compound & symmetry & method & remark & shear sound speed (polycrystalline) [km/s] & Debye temperature from elastic constants [K] \\
\hline
monoclinic Lu$_{3}$CuAg$_{2}$O$_{6}$ & C2/m & DFT (PBEsol) & - & 2.042 & 278.1 \\
monoclinic Co$_{2}$Cu$_{5}$Ni & P2/m & EAM (force field) & - & 2.619 & 385.4 \\
triclinic Cd$_{2}$Hg$_{4}$Se$_{3}$S$_{3}$ & P1 & MACE-MPA-0+D3(BJ) (machine-learned potential) & - & 1.294 & 144.3 \\
monoclinic CaBiS$_{2}$Cl & C2/m & HSE06 hybrid DFT & - & 1.938 & 213.5 \\
triclinic KGaSnSeS$_{3}$ & P1 & HSEsol & - & 1.728 & 188.2 \\
orthorhombic MgZnLa$_{4}$N$_{4}$ & Cmmm & HSE06 hybrid DFT & - & 3.171 & 394.9 \\
hexagonal MgBe$_{3}$Se$_{4}$ & P6$_{3}$mc & DFT (PBEsol) & - & 2.910 & 361.8 \\
monoclinic HfZr$_{5}$C & Cm & PET-MAD-S 1.6 (machine-learned potential) & - & 2.684 & 321.2 \\
tetragonal Zr$_{8}$Sn$_{3}$Ge & I4mm & PET-OMat-S (machine-learned potential) & - & 2.138 & 254.1 \\
monoclinic YInSc$_{2}$Al$_{2}$N$_{6}$ & Cm & MACE-MPA-0 (machine-learned potential) & - & 4.463 & 657.3 \\
CuTi2Sb2P & Cm & PET-OMAD-S (machine-learned potential) & doubtful: it relaxed to a cell whose proportions differ from the given one's by over 8% & 2.485 & 317.0 \\
orthorhombic Bi$_{2}$O$_{2}$Te & Fmmm & DFT (PBEsol) & - & 1.998 & 245.0 \\
monoclinic Ca$_{4}$TaNbN$_{6}$ & C2 & DFT (PBEsol) & - & 3.340 & 450.6 \\
orthorhombic ZnZrO$_{3}$ & Pnma & DFT (PBEsol) & - & 3.643 & 539.9 \\
MgCdHgZnO4 & Cm & DFT (PBEsol) & - & 1.812 & 253.4 \\
orthorhombic KRbCl$_{2}$F$_{2}$ & Cmcm & HSE03 & - & 1.613 & 185.9 \\
orthorhombic PtRh$_{3}$ & Cmmm & DFT (PBEsol) & - & 3.181 & 439.1 \\
Cd2Mg2STe3 & Pmm2 & DFT (PBEsol) & - & 1.700 & 181.5 \\
monoclinic InCuSnS$_{3}$ & P2$_{1}$/m & r2SCAN meta-GGA & - & 1.667 & 202.6 \\
orthorhombic HfTi$_{2}$Ru$_{3}$Al$_{6}$ & Imm2 & DFT (PBEsol) & - & 2.677 & 367.3 \\
HfSc3Ti4P4 & I4mm & MACE-MPA-0 (machine-learned potential) & - & 3.877 & 506.4 \\
monoclinic SrCa$_{4}$CdTe$_{6}$ & C2/m & DFT (PBEsol) & - & 2.128 & 223.4 \\
orthorhombic FeNiPd$_{7}$ & Fmm2 & EAM (force field) & - & 2.177 & 302.6 \\
La4Se3S3 & Pmc21 & HISS & - & 2.393 & 266.2 \\